Task: estimate the ωB97X-D3(BJ) result for gaseous Te(SiMe3)2⁻ (doublet, anion of: bis(trimethylsilyl)tellurium) (remark: the ion is at best metastable).
Answer: Hirshfeld charge on the Te atom -0.43 e, least positive Hirshfeld charge on one trimethylsilyl ligand -0.34 e, most positive Hirshfeld charge on one trimethylsilyl ligand -0.23 e, Hirshfeld spin population on the Te atom 0.28, lowest Hirshfeld spin population on one trimethylsilyl ligand 0.07 and highest Hirshfeld spin population on one trimethylsilyl ligand 0.65

Q: What does ωB97X-D3(BJ) give for gaseous Te(NCO)2 (name: bis(isocyanato)tellurium)?
A: The Hirshfeld charge on the Te atom is 0.41 e and the Hirshfeld charge on each isocyanato ligand is -0.20 e.